Simulation summary

Formula  Theory  Remark  Thermodynamic threshold energy at 0 K [eV]
gas-phase dissociative electron attachment e⁻ + SiF(NHMe) → SiF⁻ + NHMe  r²SCAN-D4//ωB97X-D3(BJ)  not checked against measurements  3.18
dissociative electron capture by gaseous Si(SiH3)F2 to give Si(SiH3)F⁻ and atomic fluorine  PBE0-D3(BJ)//ωB97X-D3(BJ)  not checked against measurements  3.97
reaction SiHFBr(g) + e⁻ → SiFBr(g) + H⁻(g)  PBE0-D3(BJ)//ωB97X-D3(BJ)  not checked against measurements  1.38
reaction SF3Br(g) + e⁻ → SF2Br(g) + F⁻(g)  CCSD(T)//ωB97X-D3(BJ)  not checked against measurements  0.38